Calculated properties

theta-Al₂O₃ (space group C2/m), Mg_Al–N_O center, most favourable atomic arrangement for each defect charge by DD-r²SCAN (remark: the supercell may bias an open shell's anisotropy; not checked against measurements) → rate of change of the formation energy with equibiaxial tensile strain in (001), charge +1, Fermi level at the top of the valence band -138 meV/%, dE_f/dε (uniaxial stress ∥ [100], tensile ε > 0, q = +1, EF = E_VBM) 31 meV/%
bare (100)-oriented TiC surface, ordered monolayer of the thiol C4H10S (R-SH → RS* + ½ H2, R = butyl), grafting density 4.29 molecules/nm², 2 per simulation cell by rev-vdW-DF2 (remark: this kind of calculation missed its lab check; such changes were mostly too negative) → work function shift ΔΦ on coating -2.02 eV